Calculated properties

N4NbTi4 (I4/m); r2SCAN+SOC; volume: 10.7 Å³/atom
GeInRh2Y (P4/nmm); HSE (remark: doubtful: it includes the strain energy of another functional's geometry); formation energy: -0.96 eV/atom
AlBi2LaO6 (R3); HSE; calculated smallest direct gap: 4.093 eV; median energy of the optical transitions: 7.962 eV
Fe4Ga3Zn (R-3m), [1-100] axis strained by -2.4%, remaining dimensions unchanged; GGA-PBEsol; calculated band gap: 0.00 eV
AtI3Si (Pmn21); rev-vdW-DF2; formation energy: -0.59 eV/atom
CrAl4 (I4/m); PET-OMat-S (machine-learned potential); lowest optical phonon at the zone centre (negative if imaginary): 202.8 cm⁻¹
C14H8Fe2N6O4S4 (P-1), at 4 GPa; r2SCAN+D3(BJ) (remark: doubtful); hole mass (harmonic mean over directions): 1.974 m_e
Fe3Ta2V (R-3m); DFT-LDA (remark: doubtful); volume: 12.5 Å³/atom